Calculated properties

Calculations on the (100) facet of AgCuIn2Te4 (I-42m, no. 121) (film thickness 6.3 Å) with r²SCAN yield an ionization energy of 5.15 eV.